r2SCAN+rVV10 run on Ca2YScTe4 (P2/m) finished: C_abs/V of a small sphere in water (400–700 nm) = 7.4 μm²/μm³, C_abs/V of a small sphere in water (700–1350 nm) = 21 μm²/μm³
r2SCAN+rVV10 run on Na3TlPa2Te6 (C2/m) finished: me* (DOS) = 5.6 m0, conduction band effective density of states Nc at room temperature = 3.3e+20 per cm³, energy separation to the next conduction band of the same spin = 0.04 eV, hole DOS mass mdh = 18 m0, effective DOS Nv (T = 300 K) = 1.9e+21 per cm³, energy separation to the next valence band of the same spin = 0.03 eV
r²SCAN run on Ca5Ag2Sn5 (C2/m) finished: mean Bader atomic volume of calcium = 15.6 Å^3, mean Bader atomic volume of silver = 26.7 Å^3, mean Bader atomic volume of tin = 38.5 Å^3
r2SCAN+rVV10 run on Rb2PuCl5 (Pnma) finished: plutonium site moment = 4.72 μB
r²SCAN run on Ba2Ag4ZnIn3 (P-4m2) finished: per-atom electron population of the occupied In(5s) states = 1.6, band center ε_5s − EF of occupied In states = -5.43 eV, per-atom electron population of the occupied In(5p) states = 2.7, band center ε_5p − EF of occupied In states = -1.98 eV
r2SCAN+rVV10 run on Sr3Zn2As4 (C2/m) finished: per-atom electron population of the occupied Zn(3d) states = 10, band center ε_3d − EF of occupied Zn states = -7.43 eV, per-atom electron population of the occupied As(4s) states = 1.8, band center ε_4s − EF of occupied As states = -10.74 eV, per-atom electron population of the occupied As(4p) states = 4.6, band center ε_4p − EF of occupied As states = -2.53 eV
HSE run on Rb3AsO3 (P213) finished: calculated VBM–CBM gap = 4.52 eV
r²SCAN run on Zr2NbSn (P4/mmm) finished: nearest-neighbour Zr–Nb distance = 3.02 Å, nearest-neighbour Zr–Sn distance = 3.02 Å
r²SCAN run on Y8Ge5Sb (I-4) (remark: metallic, and in good metals electrons carry most of the heat) finished: B/G ratio = 1.68, vl = 4.73 km s⁻¹, transverse sound velocity = 2.72 km s⁻¹, average sound velocity = 3.03 km s⁻¹, Debye temp. = 307 K, minimum lattice thermal conductivity = 0.66 W m-1 K-1
r²SCAN run on LaNi4Zn (P-6m2) finished: average volume per atom = 14.5 Å^3/atom
r²SCAN run on YCu8In3 (R3m) finished: reflectance (λ = 450 nm) = 58 %, reflectance (λ = 550 nm) = 67 %, reflectance (λ = 633 nm) = 67 %, reflectance (λ = 650 nm) = 68 %
r2SCAN+rVV10 run on U3Bi4 (I-43d) finished: band center ε_6p − EF of occupied Bi states = -2.31 eV
HSE run on Li3ScPu2Te6 (C2/m) finished: calculated Eg^dir = 1.65 eV
r²SCAN run on NbPt2Cu (I4/mmm) finished: λ at the reflectance dip = 670 nm, reflectance at the local minimum of the reflection spectrum = 49 %
r²SCAN run on La2ScRh4Si3 (P-4m2) finished: reflectance (λ = 450 nm) = 43 %, reflectance (λ = 550 nm) = 45 %, reflectance (λ = 633 nm) = 45 %, reflectance (λ = 650 nm) = 44 %
r2SCAN+rVV10 run on Ge3As2Te6 (R-3m) finished: bulk modulus = 41 GPa
r²SCAN run on Li2BaV2O7 (R32) finished: mean Bader atomic volume of lithium = 3.5 Å^3, mean Bader atomic volume of barium = 25.9 Å^3, mean Bader atomic volume of vanadium = 7.8 Å^3, mean Bader atomic volume of oxygen = 19.7 Å^3
r²SCAN run on Sr2CaRh2 (Immm) finished: elastic constant C44 = 11.5 GPa, elastic constant C55 = 30.5 GPa, elastic constant C66 = 19.7 GPa
r²SCAN run on La5Co2 (C2/c) (remark: metallic, and in good metals electrons carry most of the heat) finished: B/G ratio = 2.60, vl = 2.85 km s⁻¹, transverse sound velocity = 1.44 km s⁻¹, average sound velocity = 1.61 km s⁻¹, Debye temp. = 157 K, minimum lattice thermal conductivity = 0.34 W m-1 K-1
r²SCAN run on Sr5Ga4 (C2/m) finished: mean Bader atomic volume of strontium = 24.3 Å^3, mean Bader atomic volume of gallium = 43.2 Å^3
r²SCAN run on Pd6PtIn (C2/m) finished: imaginary part of the dielectric constant due to interband transitions at 3 eV = 10, imaginary part of the dielectric constant due to interband transitions at 5 eV = 5.2
r²SCAN run on SmMn6Sn6 (P6/mmm) finished: per-atom electron population of the occupied Sm(5d) states = 2.5, band center ε_5d − EF of occupied Sm states = -2.45 eV, per-atom electron population of the occupied Mn(3d) states = 5.6, band center ε_3d − EF of occupied Mn states = -3.04 eV, per-atom electron population of the occupied Sn(5s) states = 1.5, band center ε_5s − EF of occupied Sn states = -7.68 eV
r2SCAN+rVV10 run on TlCuTe (P-6m2) finished: per-atom electron population of the occupied Tl(6s) states = 1.9, band center ε_6s − EF of occupied Tl states = -5.34 eV, per-atom electron population of the occupied Tl(6p) states = 1.2, per-atom electron population of the occupied Cu(3d) states = 9.8, band center ε_3d − EF of occupied Cu states = -2.57 eV, per-atom electron population of the occupied Te(5s) states = 1.7
r2SCAN+rVV10 run on Hf3VTe8 (R-3m) finished: mean Bader charge on hafnium atoms = 1.78 e, mean Bader charge on vanadium atoms = 1.17 e, mean Bader charge on tellurium atoms = -0.82 e
r2SCAN+SOC run on Sr2B2O5 (strontium pyroborate) (P-1) finished: SOC-induced valence-band spin splitting = 0.00 meV, spin-splitting parameter α of the valence band = 0.00 eV Å, SOC-induced conduction-band spin splitting = 0.00 meV, CB spin-splitting coefficient α = 0.00 eV Å
r2SCAN+rVV10 run on Rb4OBr2 (I4/mmm) finished: formation enthalpy = -1.62 eV atom⁻¹
HSE run on ScZr3F15 (R-3c) finished: calculated Eg^dir = 7.90 eV, calculated band gap with SOC = 7.89 eV
r²SCAN run on V4Mn2Fe3 (P-3m1) finished: real part of the dielectric constant at a wavelength of 633 nm = 4.1, imaginary permittivity ε″ at 633 nm = 21
r²SCAN run on Au5Ga2Sn2 (C2/m) finished: mean Bader charge on gold atoms = -0.58 e, mean Bader charge on gallium atoms = 0.73 e, mean Bader charge on tin atoms = 0.73 e
r²SCAN run on Y2Pt2Ga (C2/c) finished: elastic constant C11 = 189 GPa, elastic constant C12 = 92.3 GPa, elastic constant C13 = 84.4 GPa, elastic constant C22 = 162 GPa, elastic constant C23 = 97.2 GPa, elastic constant C33 = 145 GPa
r²SCAN run on MgPd2Bi (P4/mmm) finished: imaginary part of the dielectric constant due to interband transitions at 0.5 eV = 47, imaginary part of the dielectric constant due to interband transitions at 0.75 eV = 48, imaginary part of the dielectric constant due to interband transitions at 1 eV = 37, imaginary part of the dielectric constant due to interband transitions at 1.25 eV = 27, imaginary part of the dielectric constant due to interband transitions at 1.5 eV = 24, imaginary part of the dielectric constant due to interband transitions at 2 eV = 21
r²SCAN run on Mg2NiAs2 (P63/mmc) finished: Ni 3d PDOS at EF (states/eV/Ni atom) = 1.02, As 4s PDOS at EF (states/eV/As atom) = 0.013, As 4p PDOS at EF (states/eV/As atom) = 0.87